* tetragonal Hf3ZrCN3 (I4mm): PBEsol room-temperature resistivity 13 μΩ·cm
* tetragonal BaNbNiAs2 (I-4m2): r2SCAN ΔHf -0.8 eV per atom
* chalcopyrite CuGaTe2, uniaxial strain ε = +1.5% along [110]: HSE06 calculated minimum vertical band gap 1.284 eV, energy relative to the unstrained structure 1.344 meV atom⁻¹, stress along the uniaxial loading direction (positive for tension) 1.033 GPa [expt.: unstrained CuGaTe2 (chalcopyrite, I-42d): band gap 1.24 eV]
* K6AgAuO2 (P-6m2): PBEsol (remark: doubtful) mean electronic dielectric constant ε∞ 5.095, mean long-wavelength refractive index 2.257
* cubic Ba2MnTeO6 (Fm-3m), (001) plane strained biaxially by +0.75%: r2SCAN (remark: not the ground state) magnetization M 0.5 Bohr magnetons per atom
* tetragonal Hf3ZrO8 (P-4m2), (100) plane strained biaxially by -2.25%: PBE0-1/3 calculated minimum vertical band gap 7.505 eV
* rhombohedral RbNa2YCl6 (R3): LDA electron band mass 4.00 m0
* triclinic YSc5WO12 (P1), (001) plane strained biaxially by +2%: PBEsol (remark: without LO-TO splitting) highest optical phonon frequency at Γ 805 cm-1
* VMoSe3Te (P3m1): r2SCAN+D3(BJ) density of states within about 0.2 eV of the Fermi energy 0.149 states/eV per atom, spin polarization near the Fermi level 34.24 %, max. atomic spin moment ms 1.175 μB
* IrNiSi (P42/mmc): r2SCAN+rVV10 ρ0λ along c 12.49 10⁻¹⁶ Ω m²
* orthorhombic MgCd2Hg2S5 (Imm2): PBEsol bulk modulus 60 GPa
* rhombohedral GaAlTe3 (R3c): PBEsol (remark: without LO-TO splitting) highest optical phonon frequency at Γ 260 cm-1
* trigonal ScCu2GaO4 (P-3m1): PET-OMat-S (machine-learned potential) bulk modulus 139 GPa
* Sn5Si7 (Cm): PBEsol minimum first-shell distance around Si 2.350 Å, longest Si bond length in the first coordination shell 2.618 Å
* tetragonal SrHfPd2 (P4/mmm): HISS density of states within about 0.2 eV of the Fermi energy 0.444 states/eV per atom, average band velocity magnitude at EF 5.297 10⁵ m/s, shear modulus (VRH average) 32.44 GPa, Young's modulus E in the Hill approximation 85.60 GPa, elastic stiffness c11 149.5 GPa, elastic stiffness c12 54.99 GPa
* tetragonal Rb3TlCl4 (I4/mmm), (100) plane strained biaxially by +3%: mTASK calculated minimum vertical band gap 6.293 eV
* tetragonal SrZnSi (I41md): PET-MAD-S 1.6 (machine-learned potential) (remark: without LO-TO splitting) highest optical phonon frequency at Γ 287 cm-1
* tetragonal Rb2PtF4Cl2 (I4/mmm): PBEsol ΔHf -1.9 eV per atom
* monoclinic LuInNb2O8 (Cm): r2SCAN electron band mass 1.47 m0
* ScInN2 (I41/amd), +1.5% biaxial strain in the (001) plane: r2SCAN out-of-plane strain normal to (001) -1.233 %
* cubic Be4Se3O (P-43m): LDA cell volume per atom 13 A^3/atom
* tetragonal NbV2Au3 (P4/mmm): PBEsol room-temperature resistivity 23 μΩ·cm
* AuCuIn4 (P4/mmm), +1% biaxial strain in the (110) plane: r2SCAN lowest zone-center optical phonon frequency (negative if imaginary) 64.86 cm-1
* orthorhombic SrCaCdAsSb (Cmc21), uniaxial strain ε = +2% along [100]: PBEsol lowest zone-center optical phonon frequency (negative if imaginary) 47.82 cm-1
* cubic ScZrW4 (F-43m), (111) plane strained biaxially by -0.75%: r2SCAN calculated band-gap energy 0.0 eV
* tetragonal TiHfNiAu (P4mm): PBEsol (remark: without LO-TO splitting) highest optical phonon frequency at Γ 243 cm-1
* Cs2LiAuF6 (I4/mmm), +2.25% shear strain between [110] and [001]: r2SCAN+D3(BJ) (remark: without LO-TO splitting) highest optical phonon frequency at Γ 590 cm-1
* In4AsSb3 (Amm2): MS-PBEl ΔHf -0.1 eV per atom
* rhombohedral Ge6SiC (R3m), uniaxial strain ε = +1% along [0001]: MACE-MPA-0 (machine-learned potential) lowest zone-center optical phonon frequency (negative if imaginary) 48.52 cm-1
* Nb3B4 (Immm), +1.5% shear strain between [010] and [001]: r2SCAN ⟨dNN⟩ 2.066 Å, minimum first-shell distance around B 1.809 Å, longest B bond length in the first coordination shell 1.842 Å
* TiSiO4 (Pmc21): PBEsol lowest zone-center optical phonon frequency (negative if imaginary) 76.92 cm-1, mean electronic dielectric constant ε∞ 3.589, mean long-wavelength refractive index 1.895
* Ba2Ir (P63mc): HSE06 cell volume per atom 45 A^3/atom